Computed values

DFT (LDA) run on Ga3AlAs3Sb (space group R3m) finished: formation energy = -0.29 eV per atom
DFT-r2SCAN run on BaCuSnGe2 (space group I4mm) finished: electron-phonon resistivity at 300 K = 16.4 μΩ cm
r2SCANh run on BeHg4S5 (space group I-4) finished: theoretical electronic band gap = 1.16 eV
DFT-PBEsol run on TaTiSi2C4 (space group P3m1) finished: average DOS within approximately ±0.2 eV of the Fermi level = 0.297 states/eV per atom, G_Hill = 77.89 GPa, isotropic Young's modulus in the Voigt–Reuss–Hill (VRH) scheme = 206.9 GPa, single-crystal elastic constant C11 = 356.1 GPa, single-crystal elastic constant C12 = 118.7 GPa, single-crystal elastic constant C13 = 122.9 GPa